Simulation summary

compound  space group  case  functional  result  measured
Ti3MoAl8  Amm2, No. 38  -  r2SCAN  unit-cell edge length a 7.888 Å; cell parameter along the b axis 3.889 Å; length of lattice vector c 12.10 Å; mass per unit volume 4.074 g/cm^3; average nearest-neighbor distance 2.690 Å; minimum first-shell coordination distance d_min of Ti 2.690 Å  -
HfZr2Ti3N6  Cm, No. 8  (001) biaxial strain, ε = +3%  r2SCAN  unit-cell edge length a 16.64 Å; cell parameter along the b axis 3.219 Å; length of lattice vector c 5.363 Å; mass per unit volume 7.249 g/cm^3; average nearest-neighbor distance 2.158 Å; minimum first-shell coordination distance d_min of N 2.079 Å  -
Cu2AuSn  F-43m, No. 216  -  PBEsol  unit-cell edge length a 6.310 Å; mass per unit volume 11.70 g/cm^3; average nearest-neighbor distance 2.732 Å  -
Ag5CuSn2  Pmm2, No. 25  uniaxial strain ε = +3% along [100]  r2SCAN  unit-cell edge length a 4.860 Å; cell parameter along the b axis 5.831 Å; length of lattice vector c 5.142 Å; mass per unit volume 9.575 g/cm^3; average nearest-neighbor distance 2.877 Å; minimum first-shell coordination distance d_min of Cu 2.898 Å  -
1T-PtSe2  P-3m1  at 2 GPa  PBE+D3(BJ)  unit-cell edge length a 3.759 Å; length of lattice vector c 4.704 Å; mass per unit volume 10.19 g/cm^3; average nearest-neighbor distance 2.518 Å; minimum first-shell coordination distance d_min of Pt 2.518 Å; maximum distance from Pt to its first-shell neighbors 2.518 Å  PtSe2 (CdI2 type, P-3m1) at ambient pressure: a = 3.73, c = 5.07 Å (X-ray diffraction); PtSe2 (P-3m1) at ambient pressure: density = 9.53 g/cm³
Li5HfP3  C2/c, No. 15  (001) biaxial strain, ε = -1.6%  PBE  unit-cell edge length a 13.09 Å; cell parameter along the b axis 5.924 Å; length of lattice vector c 8.503 Å; mass per unit volume 3.247 g/cm^3; average nearest-neighbor distance 2.517 Å; minimum first-shell coordination distance d_min of Li 2.487 Å  -
Li3SnC2  Imm2, No. 44  pressurized to 8 GPa  PBE  unit-cell edge length a 3.721 Å; cell parameter along the b axis 5.301 Å; length of lattice vector c 16.80 Å; mass per unit volume 3.278 g/cm^3; average nearest-neighbor distance 1.900 Å; minimum first-shell coordination distance d_min of Li 2.008 Å  -
Na4Ti3Cr2O12  P1  -  PBE+U  unit-cell edge length a 5.327 Å; cell parameter along the b axis 5.346 Å; length of lattice vector c 9.619 Å  -